Computed values

According to GGA-PBEsol, Ir2Ti2Ca (#139) (at 5 GPa) has a calculated band gap of 0.00 eV.